antipolar Pbca-ZrO2 with 3.12% of the host cations replaced by magnesium and 3.12% by molybdenum, relaxed lattice parameters and positions (zero stress), one Zr30MgMoO64 SQS, no configurational averaging
functional: r2SCAN+rVV10
mean Bader charge on Mg atoms: 1.78 e
mean Bader charge on Zr atoms: 2.69 e
mean Bader charge on Mo atoms: 2.85 e
mean Bader charge on O atoms: -1.33 e